Within RPBE, Cu diffusion along the coincident-site Ru(0001)/TiN(111) heterointerface (Ti-terminated TiN) (near-coincidence 16:13 cell, rotated through 13.9°, TiN layer under 0.3% and 0.3% in-plane strain) (remark: the same calculation in r2SCAN missed its lab check; an idealized interface) is found to have an Em of the Cu–vacancy complex on Ru sites, ∥ [2-1-10] of 2.18 eV and an Em of the Cu–vacancy complex on Ru sites, ∥ [01-10] of 2.18 eV.